Computed values

DFT (r2SCAN) gives Mg2Cd4Te5S in Cm, No. 8 a mean S–neighbor distance (4 nearest neighbors) of 2.544 Å and a mean Te–neighbor distance (4 nearest neighbors) of 2.821 Å.

DFT (PBEsol) predicts that aluminum on the cadmium site (Al(Cd)) in hexagonal CdS (1 in 18) has a unit cell dimension a of 4.107 Å, a lattice parameter c of 6.716 Å, a mean dopant-site bond length (CN = 4) of 2.303 Å and an atomic volume change ΔΩ/Ω0 of -0.367 %.